Computed values

crystal  space group  system  method  theoretical band gap [eV]
Zr$_{4}$FeN$_{2}$  Cmcm  spins alternating (001) planes  HSE06  0.0